Computed values

Formula & Symmetry & Functional & Current spin polarisation (positive for majority spin) [%] & Root mean square Fermi velocity [10⁵ m/s] & Smallest unscreened plasma frequency for any polarisation direction [eV] & Resistivity × mean free path (ρλ) [10⁻¹⁶ Ω m²] & Resistivity–mean free path product along the most favorable axis [10⁻¹⁶ Ω m²] & Plasma frequency maximized over polarization directions [eV] \\
\hline
KCu4P2 & R-3m & r2SCAN+rVV10 & 0.0 & 6.77 & 0.25 & 21.1 & 14.1 & 5.02 \\